Within vdW-DF2, OH on θ-TaN(0001) with a full NH layer in place of the next N layer (molecular adsorption, coverage 1.12 nm⁻²) (remark: an idealized termination; at best metastable, as a reacted form is lower in r2SCAN+rVV10; a bond of the surface opens) is found to have a shortest bond from adsorbate O to surface Ta of 2.00 Å.
the O$_{2}$ adsorption complex on clean Ta(110) (coverage 0.81 per nm², reacted: split into 2 × O (on Ta), 1 O-O bond opened) was studied in RPBE, where its shortest bond from adsorbate O to surface Ta equals 2.05 Å.